DFT results

Formula & Space group & System & Theory & Remark & Net p spin on the atom (in its PAW sphere) [electrons] \\
\hline
BN & F-43m & interstitial H next to interstitial H, charge +1, spin 1/2, about C3v symmetry, nucleus: N with 1 H at 0.98 Å and 3 B at 1.54 Å, 3.71 Å from the atom with the most spin & HSE06 & this charge is never the stable one & 0.016 \\
corundum (alumina) & - & carbon-yttrium pair (C(Al)–Y(Al)), charge 0, spin 1/2, about C1 symmetry, nucleus: O with 1 C at 1.38 Å and 3 Al at 1.95 to 2.18 Å, 1.38 Å from the atom with the most spin & HSE06 & - & 0.041 \\